Computed values

the gas-phase ligand exchange GeH2(CH3)2 + Al(CH3)3 → GeH(CH3)3 + AlH(CH3)2 / ωB97M-V//ωB97X-D3(BJ) / Eckart tunneling correction factor for the highest transition state at 100 °C 1.1 / Eckart tunneling correction factor for the highest transition state at 200 °C 1 / Eckart tunneling correction factor for the highest transition state at 300 °C 1 / Eckart tunneling correction factor for the highest transition state at 400 °C 1